Computed values

At the DFT (r2SCAN) level, orthorhombic LuTc4Ge2 (space group Cmmm) shows a volume per atom of 16.8 Å3/atom.
At the DFT (r2SCAN) level, orthorhombic CaY2H8 (space group Immm) shows a volume per atom of 9.6 Å3/atom.